First-principles data

cubic elemental magnesium (Im3̄m, no. 229) was studied in AM05, where its density of states within about 0.2 eV of the Fermi level equals 0.409 states/eV per atom, its elastic constant C11 equals 34.90 GPa, its elastic constant C12 equals 37.38 GPa and its elastic constant C44 equals 37.73 GPa.
Within GFN1-xTB (tight binding), monoclinic ordered InP₀.₇₅As₀.₂₅ (Cm, no. 8) is found to have an elastic Debye temperature of 237.9 K.
Within GW (G₀W₀@PBE), trigonal CdMg₂O₄Zn (P3m1, no. 156) is found to have a computed band gap of 2.1 eV.
Within WC, cubic LiRhSc₂ (Fm3̄m, no. 225) is found to have a formation energy of -0.5 eV/atom.
Within GGA-PBE, cubic Ba₂O₆SnTi (Fm3̄m, no. 225) is found to have a static dielectric constant of 37.
Within rev-vdW-DF2, VPbS2 (P63/mmc) (-3% biaxial strain in the (11-20) plane) is found to have an energy relative to the unstrained cell of 22.70 meV/atom and a mean in-plane stress, positive in tension of -5.976 GPa.
As measured, BaTiO3 (Amm2) has a refractive index of 2.395 (orthorhombic, at 589 nm, least principal value). As measured, BaTiO3 (P4mm) has an electronic permittivity of 5.76 (approximate, square of visible refractive index 2.4). Within GGA-PBEsol, orthorhombic barium metatitanate is found to have a lowest optical phonon at the zone centre (negative if imaginary) of -76.51 cm⁻¹, a mean electronic relative permittivity of 6.021 and a long-wavelength refractive index (mean over directions) of 2.454.
Within PET-OMat-S (machine-learned potential), rhombohedral Fe₂MnNi₁₂Pt (R3̄m, no. 166) is found to have a lowest optical phonon at the zone centre (negative if imaginary) of 86.62 cm⁻¹.
Within optB88-vdW, orthorhombic zinc silicon nitride (+1.5% strain applied along the [100] axis) is found to have a volume of 11 Å³/atom.
SnSiS2Se2 (P2/m) (on the lattice of SnGeS2Se2) was studied in PBE+D3(BJ), where its lowest optical phonon at the zone centre (negative if imaginary) equals 91.56 cm⁻¹.
Within GGA-PBE, cubic O₆Pb₂SbSc (Fm3̄m, no. 225) is found to have a bulk modulus of 139 GPa.
WMoS4 (Pm) (+0.5% biaxial strain in the (001) plane) was studied in DFT-LDA, where its hole mass (harmonic mean over directions) equals 0.627 m_e.
Within GGA-PBE, Ru2C3 (P63/mmc) is found to have a volume of 9 Å³/atom.
Within optB86b-vdW, W5Ge3 (P63/mcm) (+1% biaxial strain in the (10-10) plane) is found to have a density of states within about 0.4 eV of the Fermi level of 0.706 states/eV per atom.
Within GGA-PBE, tetragonal strontium lanthanum gallate (I4mm, no. 107) (+2% strain applied along the [110] axis) is found to have an electron effective mass of 0.70 m_e.
Si4Ge3C (P-43m) (-1.5% biaxial strain in the (001) plane) was studied in PET-MAD-S 1.6 (machine-learned potential), where its volume equals 18 Å³/atom.
Within GGA-PBEsol, tetragonal Co₅Fe₉Ni₂ (P4/mmm, no. 123) (-3.6% axial strain along [100] at fixed cross-section) is found to have a mean distance to the nearest neighbour of 2.395 Å, a shortest distance from Fe to its first shell of neighbours of 2.391 Å and a longest distance from Fe to its first shell of neighbours of 2.407 Å.
Within PW91, B2 HfPt (Pm-3m) is found to have a density of states within about 0.2 eV of the Fermi level of 0.803 states/eV per atom and a mean Fermi velocity of 6.268 10⁵ m/s.
Within Stillinger-Weber (force field), trigonal Cd₆S₃Se₂Te (P31m, no. 157) (+1.5% strain applied along the [11̄00] axis) is found to have a volume of 27 Å³/atom.
hexagonal AgIn (P6̄m2, no. 187) was studied in LDA (VWN), where its density of states within about 0.2 eV of the Fermi level equals 0.288 states/eV per atom and its mean Fermi velocity equals 11.17 10⁵ m/s.
Within GGA-PBEsol, NaAuO2 (P-3m1) is found to have a computed band gap of 0.0 eV.
Within PET-OMat-S (machine-learned potential), WNb3 (P4/mmm) (+1.6% biaxial strain in the (100) plane, other dimensions held) (remark: without LO-TO splitting) is found to have a highest zone-center phonon of 222 cm-1.
Within GGA-PBEsol, monoclinic CGeO₄ (P2₁, no. 4) is found to have a mean distance from the Ge site to its 4 nearest neighbours of 1.789 Å.
trigonal AlGaIn₂N₄ (P3m1, no. 156) ((0001)-plane biaxial strain: +0.8%) was studied in GGA-PBEsol, where its hole mass (harmonic mean over directions) equals 0.267 m_e, its energy relative to the unstrained cell equals 1.478 meV/atom and its mean in-plane stress, positive in tension equals 2.378 GPa.